Calculations on BiNbAg4Na2Te8 [Amm2] with r2SCAN meta-GGA (remark: doubtful: it includes the strain energy of another functional's geometry) yield an enthalpy of mixing ΔH_mix from the I-42m end members NaAg2NbTe4 and NaAg2BiTe4 of 4.296 meV/atom.